- Na2Cd2PSb [R3m]: PBEsol elastic constant C44 23.35 GPa, Poisson's ratio (Hill average) 0.292, longitudinal speed of sound in a polycrystal 3.773 km/s, transverse speed of sound in a polycrystal 2.045 km/s, elastic Debye temperature 234.5 K
- zirconium(III) nitride [P6̄2m]: MACE-MPA-0 (machine-learned potential) elastic constant C44 81.82 GPa, Poisson's ratio (Hill average) 0.313; vs expt.: ZrN (Fm-3m): Poisson's ratio = 0.25